Calculated properties

formula; system; theory; remark; result
α-cristobalite SiO2(101) with 4.9 single silanols per nm²; "band of the bend of OH bonded to Si (mixed with the Si-O stretch of OH bonded to Si; motion of the slab's own bonds; the 3rd highest in wavenumber of 3 such; 2 modes per cell) at the reacting site before the step Hf-O-H* + ZrCl4 → Hf-O-ZrCl3* + HCl (earlier: HfCl4 binds at O-H and loses Cl as HCl, then H2O replaces the grafted group's Cl with OH, releasing HCl (three times)), 1.6 nm² cell"; r2SCAN+rVV10; not checked against measurements; absolute IR intensity A per cell (E-field perpendicular to the surface) 54 km/mol
amorphous InGaZnO4 surface with 6.9 OH groups per nm²; "band of the rock of CH3 bonded to C (the 2nd highest in wavenumber of 3 such; 2 modes per cell) at the reacting site before the step O-SiH2(NHtBu)* + H2O → O-SiH2(OH)* + tBuNH2 (earlier: SiH2(NHtBu)2 binds at O-H and loses NHtBu as tBuNH2), computational cell 1.2 nm² in area"; DFT-PBEsol; "not checked against measurements; one small patch, and a learned potential made the glass; rough, from few k-points"; integrated IR absorption intensity per cell, summed over both in-plane polarisations 23 km/mol
H-terminated Si(100)-(2×1) (one H per dimer atom); band of the symmetric C-H stretch of CH3 bonded to N (2 modes per cell) at the reacting site after the step Si-H* + Mo(NtBu)2(NMe2)2 → Si-Mo(NtBu)2(NMe2)* + HNMe2, computational cell 1.2 nm² in area; rev-vdW-DF2; "not checked against measurements; the product may have lower forms"; absolute IR intensity A per cell (E-field perpendicular to the surface) 33 km/mol